Crystal	Symmetry	Functional	Largest lasting moment of a d shell in the paramagnet [μB]	Largest instantaneous moment of a d shell [μB]
Co₆Ga₅Ge	Cmmm	PBEsol+DMFT	0.286	1.375